Computed values

triclinic Hg2P2O7·2H2O (P-1), Li_Hg defect, Wyck. 2i, x/a = 0.19, y/b = 0.23, z/c = 0.02; r²SCAN with HSE06 band edges (remark: further charges may be stable); charge-state transition level (0/-) referenced to the VBM 1.37 eV; charge-state transition level (0/-) under the CBM 2.40 eV
tetragonal CdZnTe2 (P-4m2), (100) surface plane, CdTe-terminated, with ZnTe beneath and, on the other side, ZnTe-terminated, with CdTe beneath; r²SCAN+rVV10; mean surface energy γ 0.39 J/m2; mean tensile surface stress τ (in-plane average) 0.3 N/m